Ca2Al2Sn2O9 (Pbcn, orthorhombic) | r²SCAN | magnetic moment per atom 0.00 μB/atom
Nd3NiTe (P21/m) | r2SCAN, from the optical spectrum | free-carrier plasma frequency ω_p 2.05 eV